First-principles data

(11-20) HfSiC2 surface [No. 160], 4.9 Å thick by PET-MAD-S 1.6 (machine-learned potential) → E_surf 1.87 J m-2
(001) epsilon-FeSi surface, 6.6 Å thick by DFT-PBE (remark: doubtful: it includes the strain energy of another functional's geometry) → E_surf 2.39 J m-2
(110) RbInS2 surface [No. 122], 7.8 Å thick by MACE-MPA-0 (machine-learned potential) → E_surf 0.30 J m-2
monoclinic GaTe, ultrathin sheet, 2-layer by PET-OMAD-S+D3(BJ) (machine-learned potential) → cleaving energy 0.52 J m-2
(001) Mg2Zn surface [No. 12], 7.1 Å thick by DFT (LDA) (remark: doubtful: it includes the strain energy of another functional's geometry) → E_surf 0.98 J m-2
YLuTa2O8 [C2], neutral Y interstitial, 24-atom cell, from the pure elements by DFT-PBE (remark: doubtful) → ΔEf 3.44 eV
CuHf2 [C2/m] by DFT-r2SCAN (remark: doubtful: it includes the strain energy of another functional's geometry) → ΔEf -0.07 eV per atom
(11-20) Pd2AuSn2 surface [No. 156], 4.4 Å thick by WC (remark: doubtful) → electronic density of states near the Fermi level (within about 0.2 eV) 0.509 states/eV per atom
W3MoS4Te4 [No. 6], arsenic substitutional on sulfur (As_S) (site 2 of 4), substituted fraction x = 1/8 by r2SCAN+D3(BJ) → lattice parameter a 6.119 Å, lattice constant b 3.310 Å, lattice parameter c 13.24 Å, avg. dopant–NN distance (3 neighbors) 2.522 Å, ΔV/V (per-atom volumes) -0.535 %
HfZrO4 [No. 50] by DFT-PBE → V/N 11.3 Å^3/atom
Zn3SSe2 [No. 156] by DFT-PBE → V/N 22.3 Å^3/atom
2H-VS2, ultrathin sheet, 2-layer by vdW-DF → E_vac − EF 5.91 eV
(100) GaSb surface [No. 119], 8.2 Å thick by PET-MAD-S 1.6 (machine-learned potential) → E_surf 0.49 J m-2
(11-20) CuPt-ordered AlGaAs2 surface, 6.0 Å thick by PET-OMAD-S (machine-learned potential) → E_surf 0.73 J m-2
(010) InGaPAs surface [No. 6], 10.2 Å thick by DFT-PBE → ionization potential 4.98 eV
(10-10) HfZrN2 surface [No. 166], 3.7 Å thick by DFT-PBE → E_vac − EF 2.84 eV